First-principles data

formula & case & method & remark & segregation energy from a substitutional site in bulk Mo (negative if bound) [eV] \\
\hline
Re at the Σ9 (221)[1-10] symmetric tilt grain boundary in bcc Mo & substituting for Mo 2.2 Å from the boundary plane, one solute atom per 0.89 nm² & r2SCAN & this method missed its lab check & -0.22 \\